{"compound": "MgS", "space_group": "P63mc", "system": "neutral Mg vacancy (site 2 of 4), 48-atom cell, Mg-rich", "method": "MACE-MPA-0+D3(BJ) (machine-learned potential)", "defect formation energy [eV]": 6.0}
{"compound": "Na₆S₅O", "space_group": "P31m", "system": "neutral vacancy on the Na sublattice (VNa) (11-fold site), 36-atom supercell, referenced to the pure elements", "method": "r2SCAN+D3(BJ)-ATM", "defect formation energy [eV]": 2.5}